With the study of doping limits (r²SCAN+rVV10, against HSE06's band edges), we obtain for Mg2AsN3 (Cmc2_1, orthorhombic) a n-type doping limit below the conduction-band bottom of 0.53 eV and a p-type doping limit above the valence-band top of 0.62 eV. Calculations on Li2In3SbO8 (R-3m, rhombohedral) with the study of doping limits (r²SCAN, against HSE06's band edges) yield a n-type doping limit below the conduction-band bottom of -0.23 eV and a p-type doping limit above the valence-band top of 1.97 eV. Calculations on samarium indium sulfide (Sm3InS6) (Pnnm, orthorhombic) with the study of doping limits (r²SCAN, against HSE06's band edges) yield a n-type doping limit below the conduction-band bottom of -0.44 eV and a p-type doping limit above the valence-band top of 0.21 eV. Calculations on CuScSeS (C2/m, monoclinic) with the study of doping limits (r²SCAN+rVV10, against HSE06's band edges) yield a n-type doping limit below the conduction-band bottom of 0.84 eV and a p-type doping limit above the valence-band top of 0.05 eV. With the study of doping limits (r²SCAN, against HSE06's band edges), we obtain for chalcopyrite MgSiP2 (I-42d, tetragonal) a n-type doping limit below the conduction-band bottom of -0.44 eV and a p-type doping limit above the valence-band top of 0.30 eV. Calculations on skutterudite Sn3Ir2Te3 (R-3) with the study of doping limits (r²SCAN+rVV10, against HSE06's band edges) yield a n-type doping limit below the conduction-band bottom of 0.22 eV and a p-type doping limit above the valence-band top of -0.59 eV. With the study of doping limits (r²SCAN, against HSE06's band edges), we obtain for monoclinic Tm2(CN2)3 a n-type doping limit below the conduction-band bottom of -0.03 eV, a p-type doping limit above the valence-band top of 1.05 eV and a higher doping limit of 1.05 eV. Calculations on Ag2ZnGeTe4 (I-4, tetragonal) with the study of doping limits (r²SCAN, against HSE06's band edges) yield a n-type doping limit below the conduction-band bottom of 0.209 eV and a p-type doping limit above the valence-band top of -0.13 eV. With the study of doping limits (r²SCAN+rVV10, against HSE06's band edges), we obtain for zinc beryllium telluride (Zn3BeTe4) (P-43m, cubic) a n-type doping limit below the conduction-band bottom of 1.06 eV, a p-type doping limit above the valence-band top of -0.69 eV and a lower doping limit of -0.69 eV. With the study of doping limits (r²SCAN+rVV10, against HSE06's band edges), we obtain for ordered MgSe0.75S0.25 (Pmm2, orthorhombic) a n-type doping limit below the conduction-band bottom of -0.69 eV, a p-type doping limit above the valence-band top of 0.33 eV and a lower doping limit of -0.69 eV. With the study of doping limits (r²SCAN, against HSE06's band edges), we obtain for lanthanum gold oxide (LaAuO2) (P6_3/mmc, hexagonal) a n-type doping limit below the conduction-band bottom of 1.27 eV, a p-type doping limit above the valence-band top of 0.41 eV and a lower doping limit of 0.41 eV. With the study of doping limits (r²SCAN, against HSE06's band edges), we obtain for barium silver tin sulfide (BaAg2SnS4) (I-42m, tetragonal) a n-type doping limit below the conduction-band bottom of 0.52 eV. With the study of doping limits (r²SCAN+rVV10, against HSE06's band edges), we obtain for Cu3SbS3 (P212121) a n-type doping limit below the conduction-band bottom of 1.01 eV. Calculations on lead tin telluride (PbSnTe2) (R-3m, rhombohedral) with the study of doping limits (r²SCAN+rVV10, against HSE06's band edges) yield a n-type doping limit below the conduction-band bottom of 0.268 eV and a p-type doping limit above the valence-band top of -0.56 eV. Calculations on AgCuCdSiTe4 (I-4, tetragonal) with the study of doping limits (r²SCAN+rVV10, against HSE06's band edges) yield a n-type doping limit below the conduction-band bottom of 0.794 eV and a p-type doping limit above the valence-band top of 0.04 eV. Calculations on ZrSi2O6 (C2/c, monoclinic) with the study of doping limits (r²SCAN, against HSE06's band edges) yield a n-type doping limit below the conduction-band bottom of 0.12 eV and a p-type doping limit above the valence-band top of 1.21 eV. With the study of doping limits (r²SCAN, against HSE06's band edges), we obtain for copper tantalum oxide (CuTaO3) (C2/m, monoclinic) a n-type doping limit below the conduction-band bottom of 1.50 eV and a p-type doping limit above the valence-band top of 0.78 eV. With the study of doping limits (r²SCAN, against HSE06's band edges), we obtain for orthorhombic Ca2Si (Pnma) a n-type doping limit below the conduction-band bottom of -0.69 eV, a p-type doping limit above the valence-band top of -0.34 eV and a lower doping limit of -0.69 eV. With the study of doping limits (r²SCAN+rVV10, against HSE06's band edges), we obtain for Ca7TeBr12 (R-3) a n-type doping limit below the conduction-band bottom of -0.121 eV and a p-type doping limit above the valence-band top of 1.49 eV. Calculations on Ag2HgSiSeS3 (Cm, monoclinic) with the study of doping limits (r²SCAN+rVV10, against HSE06's band edges) yield a n-type doping limit below the conduction-band bottom of 0.49 eV and a p-type doping limit above the valence-band top of 0.20 eV. With the study of doping limits (r²SCAN+rVV10, against HSE06's band edges), we obtain for copper cadmium tin sulfide (Cu2CdSn3S8) (R-3m, rhombohedral) a n-type doping limit below the conduction-band bottom of -0.21 eV and a p-type doping limit above the valence-band top of 0.68 eV. With the study of doping limits (r²SCAN, against HSE06's band edges), we obtain for Li2ZrTeO6 (R3, rhombohedral) a n-type doping limit below the conduction-band bottom of 1.44 eV and a p-type doping limit above the valence-band top of 2.19 eV. With the study of doping limits (r²SCAN+rVV10, against HSE06's band edges), we obtain for calcite-type InBO3 a n-type doping limit below the conduction-band bottom of -0.67 eV. With the study of doping limits (r²SCAN, against HSE06's band edges), we obtain for Ca6ThO8 (Fm-3m) a n-type doping limit below the conduction-band bottom of 0.80 eV and a p-type doping limit above the valence-band top of 2.26 eV. Calculations on scandium indium selenide (ScInSe2) (R-3m, rhombohedral) with the study of doping limits (r²SCAN, against HSE06's band edges) yield a n-type doping limit below the conduction-band bottom of 0.898 eV. With the study of doping limits (r²SCAN, against HSE06's band edges), we obtain for La2MgTiO6 (P21/c) a n-type doping limit below the conduction-band bottom of 0.31 eV and a p-type doping limit above the valence-band top of 1.58 eV. With the study of doping limits (r²SCAN, against HSE06's band edges), we obtain for cotunnite-type BaH2 a n-type doping limit below the conduction-band bottom of -0.26 eV and a p-type doping limit above the valence-band top of 2.23 eV. Calculations on bismuth indium telluride (BiInTe) (Pnma, orthorhombic) with the study of doping limits (r²SCAN+rVV10, against HSE06's band edges) yield a n-type doping limit below the conduction-band bottom of -0.22 eV and a p-type doping limit above the valence-band top of -0.16 eV. With the study of doping limits (r²SCAN, against HSE06's band edges), we obtain for stannite Ag2ZnSnS4 a n-type doping limit below the conduction-band bottom of 0.217 eV and a p-type doping limit above the valence-band top of 0.06 eV. With the study of doping limits (r²SCAN+rVV10, against HSE06's band edges), we obtain for wurtz-stannite Cu2MgSiS4 a n-type doping limit below the conduction-band bottom of 2.05 eV and a p-type doping limit above the valence-band top of 0.14 eV. With the study of doping limits (r²SCAN, against HSE06's band edges), we obtain for Sr3ZnON2 (P4/mmm, tetragonal) a n-type doping limit below the conduction-band bottom of 0.34 eV and a p-type doping limit above the valence-band top of 0.73 eV. Calculations on Cu2ZnGeTe3S (Cm, monoclinic) with the study of doping limits (r²SCAN+rVV10, against HSE06's band edges) yield a n-type doping limit below the conduction-band bottom of 0.20 eV and a p-type doping limit above the valence-band top of -0.29 eV.